DFT results

[HSE06 hybrid DFT] CaLa5Au6 (C2/m), neutral Au vacancy (next to 6 Au, 2 Ca and 6 La), 24-atom cell, from the pure elements (remark: doubtful: it includes the strain energy of another functional's geometry): formation energy E_f = 1.77 eV
[DFT (PBEsol)] AgGa2Sc2(100) (P4/mbm, No. 127), 6.7 Å film: γ_surf = 1.64 J/m²
[DFT-LDA] Al4RhRu3(100) (I4/mmm, No. 139), 8.4 Å film (remark: doubtful: it includes the strain energy of another functional's geometry): γ_surf = 2.80 J/m²
[HSE06 hybrid DFT] BiGaGe3Te6 (Cm, No. 8), neutral Cu_i defect, 33-atom cell, from the pure elements (remark: doubtful: it includes the strain energy of another functional's geometry): formation energy E_f = 0.26 eV